Simulation summary

* Zr$_3$Si$_3$N$_8$ [R$\bar{3}$m]: DFT-LDA (remark: doubtful: it includes the strain energy of another functional's geometry) energy of mixing from Si3N4 and Zr3N4 in the Fd-3m structure 290.8 meV/atom